DFT results

We ran r²SCAN on tetragonal LaNbN2 (P4/nmm, #129) and found that its density ρ is 6.92 g/cm³, its E_compound − E_competing phases is 205 meV/atom, its crystal binding energy relative to isolated atoms is 6.24 eV/atom and its D(EF) is 0.38 per eV per atom.
We ran r2SCAN+D4 on hexagonal Au2Sb3 (P6_3/mmc, #194) and found that its density ρ is 10.50 g/cm³ and its D(EF) is 0.422 per eV per atom.
We ran r²SCAN on orthorhombic CsCdAuS2 (Cmme, #67) and found that its density ρ is 5.84 g/cm³, its E_compound − E_competing phases is -12 meV/atom and its crystal binding energy relative to isolated atoms is 3.09 eV/atom.
When cubic LiCu7Sb8F48 (Fm-3m, #225) is calculated with r²SCAN, the density ρ is 3.73 g/cm³, the E_compound − E_competing phases is 59 meV/atom and the crystal binding energy relative to isolated atoms is 3.67 eV/atom.
When tetragonal Sr2Eu2In2N (I4_1/amd, #141) is calculated with r2SCAN+rVV10, the density ρ is 6.15 g/cm³, the E_compound − E_competing phases is 22 meV/atom, the crystal binding energy relative to isolated atoms is 3.41 eV/atom and the D(EF) is 0.89 per eV per atom.
We ran r2SCAN+rVV10 on monoclinic Pb2CdTeO6 (P2_1/c, #14) and found that its density ρ is 8.95 g/cm³, its E_compound − E_competing phases is 8 meV/atom and its crystal binding energy relative to isolated atoms is 4.05 eV/atom. When Pb2CdTeO6 (monoclinic) is measured, the density is 8.932 g/cm³ (calculated from X-ray cell).
When CaF2-type CoSi2 is calculated with r2SCAN+rVV10, the density ρ is 5.12 g/cm³, the E_compound − E_competing phases is -82 meV/atom, the crystal binding energy relative to isolated atoms is 5.29 eV/atom and the D(EF) is 0.32 per eV per atom. As measured, it has a density of 4.95 g/cm³ (cubic) and a cohesive energy of 341.1 kcal/mol, or 4.931 eV per atom (latent heat of sublimation).
When AlGeTe (R-3m) is calculated with r²SCAN, the density ρ is 4.33 g/cm³, the E_compound − E_competing phases is -39 meV/atom and the crystal binding energy relative to isolated atoms is 3.60 eV/atom.
When NaNbO3 (phase Q) is calculated with r2SCAN+rVV10, the density ρ is 4.65 g/cm³, the E_compound − E_competing phases is -51 meV/atom and the crystal binding energy relative to isolated atoms is 6.06 eV/atom. As measured, NaNbO3 (orthorhombic, Pbcm) has a density of 4.55 g/cm³.
We ran r2SCAN+rVV10 on monoclinic Mg4VO5 (C2/m, #12) and found that its density ρ is 4.07 g/cm³, its E_compound − E_competing phases is 14 meV/atom and its crystal binding energy relative to isolated atoms is 5.52 eV/atom.
We ran r²SCAN on trigonal ScTaC (P-3m1, #164) and found that its density ρ is 8.56 g/cm³, its E_compound − E_competing phases is 4 meV/atom, its crystal binding energy relative to isolated atoms is 7.14 eV/atom and its D(EF) is 0.36 per eV per atom.
When TiPd4In3 (I4/mmm) is calculated with r²SCAN, the density ρ is 10.02 g/cm³, the E_compound − E_competing phases is -5 meV/atom, the crystal binding energy relative to isolated atoms is 4.14 eV/atom and the D(EF) is 0.34 per eV per atom.
When triclinic MnIn24Si11S36 (P1, #1) is calculated with r2SCAN+rVV10, the density ρ is 3.95 g/cm³, the E_compound − E_competing phases is 100 meV/atom and the crystal binding energy relative to isolated atoms is 3.78 eV/atom.
We ran r²SCAN on Cs3BAs2 (C2/c) and found that its density ρ is 4.26 g/cm³ and its crystal binding energy relative to isolated atoms is 2.55 eV/atom. Experimentally, Cs3BAs2 (monoclinic) has a density of 3.929 g/cm³ (single crystal, X-ray density).
When alpha-Ta2C (P-3m1, #164) is calculated with PBEsol, the density ρ is 15.21 g/cm³, the E_compound − E_competing phases is -92 meV/atom and the D(EF) is 0.22 per eV per atom. In the lab, it shows a density of 15 g/cm³.
When orthorhombic Mg2ZrO4 (Imma, #74) is calculated with r²SCAN, the density ρ is 4.09 g/cm³, the E_compound − E_competing phases is 84 meV/atom and the crystal binding energy relative to isolated atoms is 6.14 eV/atom.
When SrAlSiN3 (P21) is calculated with r²SCAN, the density ρ is 4.18 g/cm³, the E_compound − E_competing phases is 6 meV/atom and the crystal binding energy relative to isolated atoms is 5.54 eV/atom. Experiment gives SrAlSiN3 (orthorhombic, Cmc21) a density of 4.145 g/cm³ (calculated from X-ray cell).
We ran r2SCAN+rVV10 on monoclinic TlAuTe3 (C2/c, #15) and found that its density ρ is 8.08 g/cm³, its E_compound − E_competing phases is 28 meV/atom and its crystal binding energy relative to isolated atoms is 2.83 eV/atom.
When monoclinic Nb2Se3 (P2_1/m, #11) is calculated with r2SCAN+rVV10, the density ρ is 6.93 g/cm³, the E_compound − E_competing phases is 29 meV/atom, the crystal binding energy relative to isolated atoms is 5.35 eV/atom and the D(EF) is 0.40 per eV per atom. Measurements on Nb2Se3 (P21/m) find a density of 7.012 g/cm³ (Mo2S3 type, X-ray density, X-ray diffraction).
When rhombohedral Hf4N3 (R3m, #160) is calculated with OFR2, the density ρ is 13.65 g/cm³ and the D(EF) is 0.49 per eV per atom.
We ran r²SCAN on Li3Pu2Rh4 (I4/mmm) and found that its density ρ is 10.41 g/cm³, its E_compound − E_competing phases is 111 meV/atom, its crystal binding energy relative to isolated atoms is 4.00 eV/atom and its D(EF) is 0.67 per eV per atom.
We ran PBEsol on ε1-Cu3Ge (Pmmn, #59) and found that its density ρ is 8.95 g/cm³ and its D(EF) is 0.27 per eV per atom.
We ran r²SCAN on monoclinic YTa(AsO4)2(SO4) (Cc, #9) and found that its density ρ is 3.83 g/cm³, its E_compound − E_competing phases is 55 meV/atom and its crystal binding energy relative to isolated atoms is 5.34 eV/atom.
We ran r²SCAN on triclinic Er2CuGe4O12 (P-1, #2) and found that its density ρ is 5.91 g/cm³ and its E_compound − E_competing phases is 37 meV/atom.